Simulation summary

At the DFT-r2SCAN level, 197Au Mössbauer spectroscopy of AuCa3In3Sn2 [No. 189] shows an Au quadrupole splitting of -0.16 mm/s, an EFG Vzz (Au) of -1.49 ×10²¹ V/m² and an EFG asymmetry (Au) of 0.00.

According to DFT-r2SCAN, 193Ir Mössbauer spectroscopy of C6IrK3N6 [No. 60] has an Ir quadrupole splitting of -0.41 mm/s, an EFG Vzz (Ir) of -2.67 ×10²¹ V/m² and an EFG asymmetry (Ir) of 0.17.

At the DFT-r2SCAN level, 197Au Mössbauer spectroscopy of AuSc2Y [No. 63] shows an Au quadrupole splitting of 4.01 mm/s, an EFG Vzz (Au) of 37.8 ×10²¹ V/m² and an EFG asymmetry (Au) of 0.04.

According to DFT-r2SCAN, 197Au Mössbauer spectroscopy of AuNi3P8 [No. 148] has an Au quadrupole splitting of -0.09 mm/s, an EFG Vzz (Au) of -0.89 ×10²¹ V/m² and an EFG asymmetry (Au) of 0.00.

At the DFT-r2SCAN level, the 197Au Mössbauer spectrum of Y3Au2Zn3 [Cmcm] shows an Au quadrupole splitting of 2.82 mm/s, an EFG Vzz (Au) of 25.6 ×10²¹ V/m² and an EFG asymmetry (Au) of 0.49.

At the DFT-r2SCAN level, the 193Ir Mössbauer spectrum of La2MnIr2 [Immm] shows an Ir quadrupole splitting of 5.12 mm/s, an EFG Vzz (Ir) of 28.8 ×10²¹ V/m² and an EFG asymmetry (Ir) of 1.

At the DFT-r2SCAN level, 193Ir Mössbauer spectroscopy of As2CaCoIr [No. 119] shows an Ir quadrupole splitting of 0.54 mm/s, an EFG Vzz (Ir) of 3.47 ×10²¹ V/m² and an EFG asymmetry (Ir) of 0.32.

According to DFT-r2SCAN, 197Au Mössbauer spectroscopy of Ag2AuLa8 [No. 12] has an Au quadrupole splitting of -0.48 mm/s, an EFG Vzz (Au) of -4.10 ×10²¹ V/m² and an EFG asymmetry (Au) of 0.84.

According to DFT-r2SCAN, 193Ir Mössbauer spectroscopy of Ir4Si4Sr3 [No. 217] has an Ir quadrupole splitting of -0.85 mm/s, an EFG Vzz (Ir) of -5.51 ×10²¹ V/m² and an EFG asymmetry (Ir) of 0.00.

According to DFT-r2SCAN, 193Ir Mössbauer spectroscopy of AgIrZn2 [No. 123] has an Ir quadrupole splitting of -2.12 mm/s, an EFG Vzz (Ir) of -13.7 ×10²¹ V/m² and an EFG asymmetry (Ir) of 0.00.

According to DFT-r2SCAN, the 197Au Mössbauer spectrum of Y3Pd7Au2 [R-3m] has an Au quadrupole splitting of -2.52 mm/s, an EFG Vzz (Au) of -23.8 ×10²¹ V/m² and an EFG asymmetry (Au) of 0.00.

At the DFT-r2SCAN level, the 193Ir Mössbauer spectrum of Hf3Ir2CuAl3 [P-62m] shows an Ir quadrupole splitting of 6.38 mm/s, an EFG Vzz (Ir) of 41.4 ×10²¹ V/m² and an EFG asymmetry (Ir) of 0.00.

At the DFT-r2SCAN level, 197Au Mössbauer spectroscopy of AuS2Y4 [No. 63] shows an Au quadrupole splitting of -2.63 mm/s, an EFG Vzz (Au) of -22.6 ×10²¹ V/m² and an EFG asymmetry (Au) of 0.79.

At the DFT-r2SCAN level, 193Ir Mössbauer spectroscopy of CuIr2Te4 [No. 227] shows an Ir quadrupole splitting of -1.52 mm/s, an EFG Vzz (Ir) of -9.88 ×10²¹ V/m² and an EFG asymmetry (Ir) of 0.00.

At the DFT-r2SCAN level, 193Ir Mössbauer spectroscopy of Ca2IrO6Sc [No. 12] shows an Ir quadrupole splitting of 1.42 mm/s, an EFG Vzz (Ir) of 9.18 ×10²¹ V/m² and an EFG asymmetry (Ir) of 0.12.

At the DFT-r2SCAN level, the 197Au Mössbauer spectrum of Mg3Au [P-3c1] shows an Au quadrupole splitting of -0.76 mm/s, an EFG Vzz (Au) of -6.90 ×10²¹ V/m² and an EFG asymmetry (Au) of 0.50.

At the DFT-r2SCAN level, 197Au Mössbauer spectroscopy of AuNi2Se3 [No. 164] shows an Au quadrupole splitting of -0.74 mm/s, an EFG Vzz (Au) of -7.02 ×10²¹ V/m² and an EFG asymmetry (Au) of 0.00.

At the DFT-r2SCAN level, 193Ir Mössbauer spectroscopy of CaGa2IrPd [No. 129] shows an Ir quadrupole splitting of -1.81 mm/s, an EFG Vzz (Ir) of -11.7 ×10²¹ V/m² and an EFG asymmetry (Ir) of 0.00.

At the DFT-r2SCAN level, the 197Au Mössbauer spectrum of ScAu2Zn2Ga2 [R-3m] shows an Au quadrupole splitting of 0.97 mm/s, an EFG Vzz (Au) of 9.11 ×10²¹ V/m² and an EFG asymmetry (Au) of 0.00.

According to DFT-r2SCAN, 193Ir Mössbauer spectroscopy of Ir2Nb5Ta [No. 115] has an Ir quadrupole splitting of -0.33 mm/s, an EFG Vzz (Ir) of -2.05 ×10²¹ V/m² and an EFG asymmetry (Ir) of 0.49.

According to DFT-r2SCAN, 197Au Mössbauer spectroscopy of AuCa4N2Sn [No. 38] has an Au quadrupole splitting of -4.59 mm/s, an EFG Vzz (Au) of -43.2 ×10²¹ V/m² and an EFG asymmetry (Au) of 0.09.

At the DFT-r2SCAN level, the 197Au Mössbauer spectrum of Pd3Au2Sn2 [R-3m] shows an Au quadrupole splitting of -1.11 mm/s, an EFG Vzz (Au) of -10.5 ×10²¹ V/m² and an EFG asymmetry (Au) of 0.00.

According to r²SCAN+rVV10, the 193Ir Mössbauer spectrum of IrSCl [P3m1] has an Ir quadrupole splitting of -0.83 mm/s, an EFG Vzz (Ir) of -5.35 ×10²¹ V/m² and an EFG asymmetry (Ir) of 0.00.